Computed values

| Crystal | Symmetry | Case | Functional | Remark | Result |
|---|---|---|---|---|---|
| Ba2HgCu | R3m | - | DFT-PBEsol | - | electronic DOS in a window of about ±0.2 eV centered on the Fermi energy 0.876 states/eV per atom; average Fermi velocity 3.552 10⁵ m/s; G_VRH 5.52 GPa; VRH Young's modulus 14.87 GPa; C11 34.56 GPa; C12 23.38 GPa |
| MgScZn4 | Pmmm | - | DFT-r2SCAN | without LO-TO splitting | highest optical phonon frequency at Γ 247 cm^-1 |
| Ti2IrAl5 | C222 | - | WC | - | computed energy gap 0.00 eV |
| Pb2AlNbO6 | Fm-3m | - | MACE-MPA-0 (machine-learned potential) | - | atomic volume 12.6 Å³ per atom |
| LaCoO3 | Imma | using the LaAlO3 cell parameters | DFT-HSE06 | - | largest local spin magnetic moment μ_spin 0.042 Bohr magnetons |
| Rb2Ga2SiGe | P-6m2 | +2% (0001) biaxial strain | DFT-HSE06 | - | computed minimum direct energy gap 0.606 eV; strain energy 8.962 meV atom⁻¹; mean in-plane stress (negative in compression) 2.283 GPa |
| Y4Hf3ZrPb4 | C2/m | - | PET-OMat-S (machine-learned potential) | - | lowest optical phonon frequency at Γ (imaginary shown as negative) 41.03 cm^-1 |
| ScIn3Te6 | R3 | - | DFT-r2SCAN | doubtful: the gap is so narrow that the bands may be inverted | direction-averaged hole mass mh (harmonic mean) 0.549 m_e |
| Ga3NSb2 | Pmm2 | using the Ga3NAs2 cell parameters | TASK | - | electronic DOS in a window of about ±0.4 eV centered on the Fermi energy 0.120 states/eV per atom |
| MgHg2Zn5Te8 | P3m1 | - | PET-OMAD-S+D3(BJ) (machine-learned potential) | - | atomic volume 29.1 Å³ per atom |
| Pd3InCu2 | P-3m1 | - | DFT-HSE06 | - | computed energy gap 0.00 eV |
| GaAl2N3 | P6_3mc | -0.5% (0001) biaxial strain | SCAN+rVV10 | - | atomic volume 10.6 Å³ per atom |